Crystal  Space group  System  Theory  Remark  Result
Rb2Cd2SSe2  C2/m  neutral missing Cd atom, 28-site supercell  LDA  doubtful: the moment doesn't fit the electron count, so bands are partly filled on this k-mesh  total magnetic moment per cell 0.974 μ_B; maximum site-projected spin moment 0.178 μ_B
ferrous pyrophosphate (Fe2P2O7)  C2/m  substitutional Ge on the P site, substituted fraction x = 1/6  GGA-PBEsol  -  total magnetic moment per cell 25 μ_B; maximum site-projected spin moment 3.602 μ_B
BaAgCrTe3  P21/m  (001) surface plane, 9.5 Å thick  GGA-PBEsol  -  magnetic moment per atom 0.50 μB per atom
Sc4CoSb  C2/c  (010) surface plane, 12.2 Å thick  r²SCAN  -  avg. NN distance r_NN 2.659 Å; distance between the top and bottom atomic planes of the slab 10.16 Å; smallest interatomic separation 2.542 Å